wurtzite AlN in P63mc by DFT (PBE) → average high-frequency dielectric constant 4.543, mean long-wavelength refractive index 2.131, optical anisotropy Δn (n_e − n_o) 0.052; vs measured: electronic permittivity 4.6, refractive index 2.11 (at 1550 nm, 300 K)
HgSb2O6 in P-31m by DFT (PBE) (remark: doubtful) → average high-frequency dielectric constant 5.255, mean long-wavelength refractive index 2.292
TiHfPbSrO6 in Pmm2 by DFT (PBEsol) → average high-frequency dielectric constant 5.720
Ta2AlLuO8 in Immm by DFT (PBEsol) → average high-frequency dielectric constant 4.891, mean long-wavelength refractive index 2.212
LiNaC2 in Imm2 by DFT (PBEsol) → average high-frequency dielectric constant 2.884, mean long-wavelength refractive index 1.698
SnGe2N4 in Pm by DFT (PBEsol) (remark: doubtful) → average high-frequency dielectric constant 5.970, mean long-wavelength refractive index 2.443
normal spinel Al2MgO4 by DFT (PBE) → average high-frequency dielectric constant 3.069, mean long-wavelength refractive index 1.752, optical anisotropy Δn (n_e − n_o) 0.000; vs measured: electronic permittivity 2.95 (square of refractive index, labelled sodium D line), refractive index 1.72 (mean index)
Cd3ZnSe4 in Pmm2 by DFT (PBE) (remark: doubtful) → average high-frequency dielectric constant 8.672
ZrTiO4 in Pmc21 by DFT (PBEsol) → average high-frequency dielectric constant 3.819, mean long-wavelength refractive index 1.954; vs measured: ZrTiO4 (Pbcn): refractive index 2.2 (film, at 500 nm)
AlIn2B3N6 in P31m by DFT (PBEsol) → average high-frequency dielectric constant 6.405, mean long-wavelength refractive index 2.531
Rb4F2BrCl in P4/m by DFT (PBE) → average high-frequency dielectric constant 2.353
B6P5N in P31m by DFT (r2SCAN) → average high-frequency dielectric constant 8.495, mean long-wavelength refractive index 2.914